Computed values

Q: What does DFT-HSE06 give for Al on Hf's site next to Ta on Hf's site in HfO2 (Pca21) (charge +1, spin 1/2, about C1 symmetry, nucleus: O with 3 Hf at 2.02 to 2.22 Å, 2.68 Å from the atom with the most spin) (remark: the electron may be partly the host's own)?
A: The ¹⁷O HFC principal value Aii (lowest in magnitude) is -1.55 MHz, the ¹⁷O principal hyperfine coupling constant (middle by magnitude) is -1.75 MHz, the oxygen-17 hyperfine interaction tensor eigenvalue farthest from zero is -29.2 MHz and the core-polarization contribution to the ¹⁷O isotropic hyperfine coupling constant is 7.60 MHz.